[MACE-MPA-0 (machine-learned potential)] Cl6KLiMn [P312]: shear modulus (Hill average) = 5.24 GPa, Young's modulus (Hill average) = 13.62 GPa, elastic constant C11 = 22.76 GPa, elastic constant C12 = 9.40 GPa, elastic constant C13 = 6.12 GPa, elastic constant C33 = 15.58 GPa
[PET-OMat-S (machine-learned potential)] P4TaTi3 [C2], external pressure of 8 GPa: volume = 15 Å³/atom
[SevenNet-0 (machine-learned potential)] TaNbIr6 [P-6m2], +1.5% biaxial strain in the (0001) plane: volume = 15 Å³/atom
[PBEsol] Cl6CsMnY [P-31m]: calculated band gap = 0.7 eV
[MACE-MPA-0 (machine-learned potential)] HfO4V [I4_1md]: lowest optical phonon at the zone centre (negative if imaginary) = 89.31 cm⁻¹
[HSE06] CuO7P2Zn [C2]: magnetic moment = 0.1 μB/atom
[HSE06] CaCoGe [P4/nmm], external pressure of 6 GPa: density of states within about 0.2 eV of the Fermi level = 0.339 states/eV per atom
[PBEsol] Eu3HgSTe3 [R3m]: volume = 29 Å³/atom
[PBEsol] AlAu2Mg [Fm-3m]: formation energy = -0.5 eV/atom
[HSE06+D3(BJ)] C4Se6 [P21/c], at 1 GPa: calculated smallest direct gap = 1.766 eV
[HISS] SrMg2Cu2 [I4/mmm]: volume = 23 Å³/atom
[PBEsol] AlGaIn2N4 [P3m1]: shear modulus (Hill average) = 71.78 GPa, Young's modulus (Hill average) = 187.1 GPa, elastic constant C11 = 256.1 GPa, elastic constant C12 = 108.0 GPa, elastic constant C13 = 96.34 GPa